Calculated properties

| Compound | Space group | Functional | Calculated energy gap [eV] |
|---|---|---|---|
| cubic LiLa2Ru | Fm-3m, #225 | r2SCAN+rVV10 | 0.00 |
| RbPbBr3 | Pnma | HSE06 hybrid DFT | 3.61 |